Simulation summary

Within DFT-PBEsol, Ta substituting for Ni at the Σ9 (221)[1-10] symmetric tilt grain boundary in CsCl-type NiAl (1.35 solute atoms per nm²) (remark: not checked against measurements; a lower structure may exist) is found to have a segregation energy from the same sort of site in bulk NiAl (negative if bound) (most stable site) of -1.29 eV.